BiAlMg₁₄ (P-6m2, #187) by r2SCAN, with independent particles -> film extinction coefficient at 193 nm 1.57, film refractive index at 193 nm 0.15
MnMgAg₂O₄ (P2/m, #10) by r²SCAN -> V/N 11.8 Å³ per atom
V3Re2Ge (P63/mmc) by r²SCAN -> computed energy band gap 0.00 eV
VZn₂BiO₆ (Pnma, #62) by DD-RSH-CAM with spin-orbit coupling -> computed energy band gap 5.13 eV; vs observed: VZn2BiO6 (phase not stated): band gap = 2.4 eV
VTi₂Te₄ (C2/m, #12) by r2SCAN+rVV10 -> V/N 24.5 Å³ per atom
PbCl2-type BaBrCl by r2SCAN+rVV10 -> bulk modulus K 22 GPa
Cd₄CaO₅ (P-6m2, #187) by r²SCAN -> V/N 15.5 Å³ per atom
VPrO₄ (I4₁/amd, #141) by r2SCAN+rVV10 (remark: 4f moments left out) -> magnetic moment 0.00 Bohr magnetons per atom
AlTcNb (P4/nmm, #129) by r²SCAN -> V/N 15.4 Å³ per atom
ordered GaTe₀.₂₅Se₀.₇₅ (Cm, #8) by r2SCAN+rVV10 -> static dielectric constant ε0 9.3
Li3N (P63/mmc) by AMSET without the carriers' screening of phonons (r2SCAN's bands fitted to HSE06's, with spin-orbit coupling) -> relative contribution of polar optical phonons to electron scattering in the pure crystal at 600 K 99 %, n-type power factor anisotropy at 600 K (AMSET, best-axis peak over worst-axis value at the same doping) 1.5, maximum n-type power factor along the best axis at 600 K (AMSET) 7.0 μW/(cm K²), σ (AMSET, ne = 10¹⁹ cm⁻³, T = 600 K) 51 S/cm, AMSET-calculated mobility at 600 K for an electron concentration of 10¹⁹ cm⁻³ 32 cm² V⁻¹ s⁻¹
YScO3 (Pnma) by r²SCAN -> ε_inf 4.35, frequency of the lowest-lying optic mode at the zone centre 96 cm^-1, frequency of the highest optical mode at the Γ point (LO–TO splitting included) 705 cm^-1
CuInAl4S8 (F-43m), (100) surface by r²SCAN (remark: may be polar) -> surface energy per unit area 0.44 J/m^2
(20-1)-oriented InSc₂S₄ surface (C2/m, #12) by r²SCAN (remark: may be polar) -> surface energy per unit area 0.44 J/m^2
(001)-oriented Bi₄In₄K₃ surface (Immm, #71) by r2SCAN+rVV10 -> surface energy per unit area 0.43 J/m^2
K₂GeP₂ (Ibam, #72) by r2SCAN+rVV10 -> shear modulus 13 GPa, Young's modulus 33 GPa
ordered ZnTe₀.₅Se₀.₅ (R3m, #160) by r²SCAN -> max. principal κL (300 K, BTE, r2SCAN) 11.47 W m-1 K-1
HfCaS₃ (Pnma, #62) by Meep, on r2SCAN with the gap of HSE06 -> metalens zone efficiency at 365 nm 12.3 %
cubic CdF₂ by rev-vdW-DF2 -> theoretical density 6.26 g/cm^3, E_hull (compound itself excluded from the hull) -777 meV atom⁻¹; vs observed: density = 6.33 g/cm³ (298 K)
(11-1)-oriented PS₂ surface (P2₁, #4) by r2SCAN+rVV10 -> surface energy per unit area 0.18 J/m^2
FeAlO3 (R-3) by r2SCAN+U -> shear modulus 118 GPa, Young's modulus 303 GPa
BeAg₂SiTe₄ (I-4, #82), temperature: 600, bands: hse06, doping: 19 by r2SCAN's bands fitted to HSE06's (with spin-orbit coupling) -> band gap (+) or band overlap (−) of the band structure used, in HSE06 with SOC 1.53 eV
BiCd₂O₆As (Cmc2₁, #36) by r²SCAN -> computed min. direct gap 2.81 eV
Al₃O₇P (R3m, #160) by Boltzmann equation in the hybrid HSE06 -> off-diagonal fraction κOD/κL at 300 K from phonon Boltzmann transport at the HSE06 level 3.08 %, κL,max/κL,min at 300 K (HSE06, BTE) 1.01, HSE06 lattice thermal conductivity along the least conductive direction at 300 K 13.96 W m-1 K-1, average phonon linewidth as a percentage of frequency at 300 K from a BTE calculation at the HSE06 level 1.27 %, HSE06-BTE ⟨κl⟩ at 300 K 14.04 W m-1 K-1